Calculated properties

Crystal  Case  Functional  Remark  Result
gaseous WCl5(OSiMe3)  name: pentachloro(trimethylsiloxo)tungsten  PBE0-D3(BJ)//ωB97X-D3(BJ)  not checked against measurements; the ion is at best metastable  adiabatic ionization potential 9.31 eV
gaseous SbCl2(NiPr2)  name: dichloro(diisopropylamido)antimony  r²SCAN-D4//ωB97X-D3(BJ)  not checked against measurements; the ion is at best metastable  adiabatic ionization potential 7.50 eV
gaseous MnCp(CO)2(NH3)  name: amminedicarbonyl(cyclopentadienyl)manganese  PBE0-D3(BJ)//ωB97X-D3(BJ)  not checked against measurements; the double hybrid and the other functionals disagree  adiabatic ionization potential 6.19 eV; adiabatic electron affinity for forming the anion as weakly bound fragments 0.67 eV
gaseous La(OAc)2  name: bis(acetato)lanthanum  ωB97M-V//ωB97X-D3(BJ)  not checked against measurements  adiabatic ionization potential 4.81 eV
gaseous SeMe(NEt2)  name: (diethylamido)(methyl)selenium  r²SCAN-D4//ωB97X-D3(BJ)  not checked against measurements; the ion is at best metastable  adiabatic ionization potential 6.91 eV
gaseous Se(tBu)2  name: bis(tert-butyl)selenium  B2GP-PLYP-D3(BJ)//ωB97X-D3(BJ)  not checked against measurements  adiabatic ionization potential 7.64 eV
gaseous Sc(OAc)3  name: tris(acetato)scandium  B2GP-PLYP-D3(BJ)//ωB97X-D3(BJ)  not checked against measurements  IE_ad (rearranged cation structure) 9.76 eV
gaseous TeH(NiPr2)  name: (diisopropylamido)hydridotellurium  CCSD(T)//ωB97X-D3(BJ)  not checked against measurements; the ion is at best metastable  adiabatic ionization potential 7.15 eV
gaseous CrCp(CO)  name: carbonyl(cyclopentadienyl)chromium  ωB97M-V//ωB97X-D3(BJ)  not checked against measurements  adiabatic ionization potential 6.69 eV
gaseous MoCl5(NiPr2)  name: pentachloro(diisopropylamido)molybdenum  ωB97M-V//ωB97X-D3(BJ)  not checked against measurements; spin-contaminated; the ion is at best metastable  IE_ad (rearranged cation structure) 8.30 eV
gaseous Mn(CO)2(PF3)  name: dicarbonyl(trifluorophosphine)manganese  ωB97M-V//ωB97X-D3(BJ)  not checked against measurements  adiabatic ionization potential 6.31 eV
gaseous AsMe(NEt2)  name: (diethylamido)(methyl)arsenic  ωB97M-V//ωB97X-D3(BJ)  not checked against measurements  adiabatic ionization potential 6.20 eV